Calculated properties

ordered Hf<sub>0.5</sub>Zr<sub>0.5</sub>O<sub>2</sub> in Pc, La<sub>Zr</sub> defect, net spin 1 μB at charge 0 and 0 μB at charge -1 / HISS (remark: the same atoms are lower as another defect; the host also self-traps holes; such barriers missed their lab check, and real ones can be far lower) / classical barrier for hole capture at charge state -1 (configuration-coordinate diagram) 0.01 eV / activation barrier for capture of a hole at charge -1, Marcus model 0.02 eV
Cl on O's site in a stack of amorphous HfO2 between TiN(001) electrodes, 2.4 Å from the electrode's outer plane at interface 1, at a site bonded to 2 Hf + 1 Ti, 8.6×10¹³ per cm² / r²SCAN (remark: one site in one model; includes a wider rearrangement of the stack; only its sign was checked against measurements) / shift in electron barrier height (positive if the EWF increases) -0.10 eV